Computed values

P–Sn pair (neutral atoms, isolated), lowest electronic state located, positive if the negative end points away from Sn
functional: scalar-relativistic r²SCAN
dipole at 1.2 Å internuclear separation: 0.52 D
dipole at 1.3 Å internuclear separation: 0.56 D
dipole at 1.4 Å internuclear separation: 0.72 D
dipole at 1.5 Å internuclear separation: 0.94 D
dipole at 1.6 Å internuclear separation: 1.18 D
dipole at 1.8 Å internuclear separation: 1.63 D

gaseous BBr3, name: boron tribromide
functional: ωB97M-V without VV10//ωB97X-D3(BJ)
total dipole moment: 0.00 D
isotropic static electronic polarizability: 11.6 Å³

gaseous TaCl2(NMe2), name: dichloro(dimethylamido)tantalum
functional: ωB97M-V without VV10//ωB97X-D3(BJ)
remark: a ground state's spin is unsure; spin-contaminated
total dipole moment: 3.63 D

gaseous MoCl2(OH)3
functional: PBE0-D3(BJ)
permanent dipole moment: 2.11 D
HOMO energy level: -7.36 eV
calculated HOMO/LUMO gap, ΔE_H-L: 2.95 eV
zero point energy: 114.8 kJ mol⁻¹
standard molar entropy S°_m(298 K): 401 J/(mol K)
strongest IR band position (harmonic): 631 cm-1

gaseous NiHI(PF3)3
functional: ωB97X-D3(BJ)
permanent dipole moment: 2.45 D

gaseous Mo(NCMe), name: (acetonitrile)molybdenum
functional: ωB97M-V without VV10//ωB97X-D3(BJ)
total dipole moment: 3.10 D

gaseous Co(C2H5)I(CO)2(NO)
functional: ωB97X-D3(BJ)
remark: spin-contaminated
permanent dipole moment: 4.24 D

gaseous V(CF3)Cl3, name: trichloro(trifluoromethyl)vanadium
functional: ωB97M-V without VV10//ωB97X-D3(BJ)
total dipole moment: 1.48 D

gaseous AlCl3(SMe2)
functional: PBE0-D3(BJ)
permanent dipole moment: 6.22 D
HOMO energy level: -8.55 eV
calculated HOMO/LUMO gap, ΔE_H-L: 7.92 eV
zero point energy: 217.5 kJ mol⁻¹
standard molar entropy S°_m(298 K): 441 J/(mol K)
strongest IR band position (harmonic): 572 cm-1

gaseous MoBr3
functional: PBE0-D3(BJ)
permanent dipole moment: 0.00 D
HOMO energy level: -7.13 eV
calculated HOMO/LUMO gap, ΔE_H-L: 3.49 eV
zero point energy: 6.4 kJ mol⁻¹
standard molar entropy S°_m(298 K): 373 J/(mol K)
strongest IR band position (harmonic): 332 cm-1

gaseous NiCp2
functional: PBE0-D3(BJ)
permanent electric dipole moment: 0.00 D
HOMO energy level: -5.26 eV
calculated energy gap between the HOMO and LUMO: 4.28 eV
zero-point vibration energy: 439.7 kJ mol⁻¹
S° at 298 K: 398 J/(mol K)

gaseous MoF4(OH)
functional: PBE0-D3(BJ)
permanent dipole moment: 1.41 D
HOMO energy level: -7.79 eV
calculated HOMO/LUMO gap, ΔE_H-L: 3.43 eV
zero point energy: 61.5 kJ mol⁻¹
standard molar entropy S°_m(298 K): 366 J/(mol K)
strongest IR band position (harmonic): 724 cm-1

gaseous Si(CH3)3(OCHO)
functional: ωB97X-D3(BJ)
permanent dipole moment: 2.05 D

gaseous Nb(SiH3)F4
functional: PBE0-D3(BJ)
permanent dipole moment: 0.43 D
HOMO energy level: -8.14 eV
calculated HOMO/LUMO gap, ΔE_H-L: 5.18 eV
zero point energy: 87.2 kJ mol⁻¹
standard molar entropy S°_m(298 K): 410 J/(mol K)
strongest IR band position (harmonic): 693 cm-1

In–Os pair (neutral atoms, isolated), lowest electronic state located, positive if the negative end points away from Os
functional: scalar-relativistic r²SCAN
dipole at 0.4 Å internuclear separation: 0.71 D
dipole at 0.45 Å internuclear separation: 2.06 D
dipole at 0.5 Å internuclear separation: 1.60 D
dipole at 0.6 Å internuclear separation: 2.43 D
dipole at 0.7 Å internuclear separation: 2.03 D
dipole at 0.8 Å internuclear separation: 1.97 D

an isolated pair of neutral Sn and Bi atoms, lowest electronic state found, positive if the Bi end is positive
functional: scalar-relativistic r²SCAN
dipole at 0.9 Å internuclear separation: -0.90 D
dipole at 1 Å internuclear separation: -0.02 D
dipole at 1.1 Å internuclear separation: 0.14 D
dipole at 1.2 Å internuclear separation: 0.25 D
dipole at 1.3 Å internuclear separation: 0.26 D
dipole at 1.4 Å internuclear separation: 0.20 D